Computed values

crystal, space group, method, result
SnS2, P21, HSE06 hybrid DFT, mean Sn–neighbor distance (4 nearest neighbors) 2.408 angstrom
monoclinic Sn3Si5, "Cm, #8", r2SCAN meta-GGA, mean Sn–neighbor distance (4 nearest neighbors) 2.624 angstrom
triclinic Al2SnSi3O11, "P1, #1", rVV10, mean Sn–neighbor distance (4 nearest neighbors) 1.964 angstrom
orthorhombic Sn2SiC3, "Imm2, #44", r2SCAN meta-GGA, mean Sn–neighbor distance (4 nearest neighbors) 2.173 angstrom
Mg4SnGe3N8, P1, r2SCAN meta-GGA, mean Sn–neighbor distance (4 nearest neighbors) 2.050 angstrom
orthorhombic La2Au4Zn2GaSn, "C222, #21", DFT (PBEsol), mean Sn–neighbor distance (4 nearest neighbors) 2.714 angstrom
monoclinic Cd2Sn2PSb3, "C2, #5", r2SCAN meta-GGA, mean Sn–neighbor distance (4 nearest neighbors) 2.761 angstrom
Sn2PbSi5, Cm, r2SCAN meta-GGA, mean Sn–neighbor distance (4 nearest neighbors) 2.635 angstrom; mean Pb–neighbor distance (4 nearest neighbors) 2.684 angstrom